{"compound": "CuAu-I-type MnPt", "system": "iridium at the platinum position (IrPt), 1 out of 16", "method": "r²SCAN", "total spin moment ms of the cell [Bohr magnetons]": 0.000}
{"compound": "BiO6Sn2Ta", "space_group": "R3", "system": "gallium at the tin position (GaSn) (site 2 of 2), 1 out of 8", "method": "DFT-LDA", "remark": "doubtful: the moment doesn't fit the electron count, so bands are partly filled on this k-mesh", "total spin moment ms of the cell [Bohr magnetons]": 0.749, "maximum atom-resolved spin moment [Bohr magnetons]": 0.229}
{"compound": "CaCoH6Na", "space_group": "F-43m", "system": "neutral missing sodium atom (VNa), calculated in a cell of 36 atoms", "method": "DFT-LDA", "total spin moment ms of the cell [Bohr magnetons]": 1, "maximum atom-resolved spin moment [Bohr magnetons]": 0.220}
{"compound": "2H-SeZn", "system": "antimony at the selenium position (SbSe), 1 out of 18", "method": "r2SCAN+D3(BJ)", "remark": "doubtful", "total spin moment ms of the cell [Bohr magnetons]": 0.989}
{"compound": "AlO3Sc perovskite", "space_group": "Pnma", "system": "calcium at the scandium position (CaSc), 1 out of 8", "method": "r2SCAN+rVV10", "remark": "doubtful: the moment doesn't fit the electron count, so bands are partly filled on this k-mesh", "total spin moment ms of the cell [Bohr magnetons]": 0.564, "maximum atom-resolved spin moment [Bohr magnetons]": 0.083}
{"compound": "vacancy-ordered double perovskite Cl6Rb2Zr", "system": "neutral missing zirconium atom (VZr), calculated in a cell of 36 atoms", "method": "PBEsol+SOC", "total spin moment ms of the cell [Bohr magnetons]": 3.99, "maximum atom-resolved spin moment [Bohr magnetons]": 0.460, "magnitude of the largest atomic orbital magnetic moment [Bohr magnetons]": 0.060}
{"compound": "CrVO4-type AlO4P", "system": "tin at the phosphorus position (SnP), 1 out of 8", "method": "optB88-vdW", "total spin moment ms of the cell [Bohr magnetons]": 1, "maximum atom-resolved spin moment [Bohr magnetons]": 0.297}
{"compound": "FrPo2Y", "space_group": "P63/mmc", "system": "iodine at the polonium position (IPo), doped with 6.25% iodine", "method": "r²SCAN", "remark": "doubtful", "total spin moment ms of the cell [Bohr magnetons]": 0.333, "maximum atom-resolved spin moment [Bohr magnetons]": 0.043}
{"compound": "CsFeMo2O8", "space_group": "P-3", "system": "neutral interstitial cesium (Cs(i)), calculated in a cell of 36 atoms", "method": "r2SCAN+rVV10", "remark": "not the ground state", "total spin moment ms of the cell [Bohr magnetons]": 14, "maximum atom-resolved spin moment [Bohr magnetons]": 3.908}
{"compound": "fergusonite-type CaMoO4", "system": "scandium at the molybdenum position (ScMo), 1 out of 4", "method": "GGA-PBEsol", "total spin moment ms of the cell [Bohr magnetons]": 3, "maximum atom-resolved spin moment [Bohr magnetons]": 0.497}
{"compound": "AsO3Sc", "space_group": "R3m", "system": "tin at the arsenic position (SnAs), 1 out of 7", "method": "r²SCAN", "total spin moment ms of the cell [Bohr magnetons]": 1}
{"compound": "SiC", "space_group": "P3m1", "system": "Ir substituting for Si (site 5 of 5), 1 in 20", "method": "r²SCAN", "remark": "doubtful: the moment doesn't fit the electron count, so bands are partly filled on this k-mesh", "total spin moment ms of the cell [Bohr magnetons]": 0.501, "maximum atom-resolved spin moment [Bohr magnetons]": 0.214}
{"compound": "CsLiO4Se", "space_group": "F-43m", "system": "neutral missing lithium atom (VLi), calculated in a cell of 56 atoms", "method": "r2SCAN+rVV10", "total spin moment ms of the cell [Bohr magnetons]": 1, "maximum atom-resolved spin moment [Bohr magnetons]": 0.079}
{"compound": "YGe2TaO8", "space_group": "I-4m2", "system": "Zr substituting for Y, 1 in 4", "method": "r²SCAN", "total spin moment ms of the cell [Bohr magnetons]": 0.999, "maximum atom-resolved spin moment [Bohr magnetons]": 0.198}
{"compound": "BGa2P3", "space_group": "P3m1", "system": "neutral missing phosphorus atom (VP) (next to 3 B and 1 Ga), calculated in a cell of 24 atoms", "method": "TASK", "total spin moment ms of the cell [Bohr magnetons]": 1, "maximum atom-resolved spin moment [Bohr magnetons]": 0.341}
{"compound": "Ta2VO6", "space_group": "P42/mnm", "system": "Ru substituting for Ta, 1 in 8", "method": "HSE03", "remark": "not the ground state", "total spin moment ms of the cell [Bohr magnetons]": 9}
{"compound": "Cr2InS4", "space_group": "I41/amd", "system": "tin at the chromium position (SnCr), 1 out of 8", "method": "HSE", "total spin moment ms of the cell [Bohr magnetons]": 22.38, "maximum atom-resolved spin moment [Bohr magnetons]": 3.258}
{"compound": "tetragonal SrTiO3", "space_group": "I4/mcm", "system": "F substituting for O (6-fold site), 1 in 24", "method": "r²SCAN", "remark": "doubtful: the moment doesn't fit the electron count, so bands are partly filled on this k-mesh", "total spin moment ms of the cell [Bohr magnetons]": 0.625, "maximum atom-resolved spin moment [Bohr magnetons]": 0.089}
{"compound": "stannite Cu2GeTe4Zn", "system": "vanadium at the germanium position, 1 out of 5", "method": "r²SCAN", "remark": "doubtful: the moment doesn't fit the electron count, so bands are partly filled on this k-mesh", "total spin moment ms of the cell [Bohr magnetons]": 1.75, "maximum atom-resolved spin moment [Bohr magnetons]": 2.095}
{"compound": "Br6Cs2V", "space_group": "Fm-3m", "system": "indium at the vanadium position (In(V)), 1 out of 4", "method": "GGA-PBEsol", "total spin moment ms of the cell [Bohr magnetons]": 2, "maximum atom-resolved spin moment [Bohr magnetons]": 0.753}
{"compound": "RbYIn2Cl6", "space_group": "R3", "system": "neutral Cl vacancy (site 2 of 2), 30-atom cell", "method": "r²SCAN", "total spin moment ms of the cell [Bohr magnetons]": 1, "maximum atom-resolved spin moment [Bohr magnetons]": 0.212}
{"compound": "Sb4Te3", "space_group": "R-3m", "system": "tantalum at the antimony position (TaSb) (6-fold site), 1 out of 16", "method": "GGA-PBEsol", "remark": "doubtful: the moment doesn't fit the electron count, so bands are partly filled on this k-mesh", "total spin moment ms of the cell [Bohr magnetons]": 1.562, "maximum atom-resolved spin moment [Bohr magnetons]": 0.833}
{"compound": "Ca2LaO6Ru", "space_group": "Pc", "system": "chlorine at the oxygen position (ClO) (site 4 of 6), 1 out of 24", "method": "r²SCAN", "remark": "not the ground state", "total spin moment ms of the cell [Bohr magnetons]": 11, "maximum atom-resolved spin moment [Bohr magnetons]": 1.788}
{"compound": "MgHgO2", "space_group": "R-3m", "system": "Cu substituting for Mg, 1 in 13", "method": "r2SCAN+rVV10", "total spin moment ms of the cell [Bohr magnetons]": 1, "maximum atom-resolved spin moment [Bohr magnetons]": 0.701}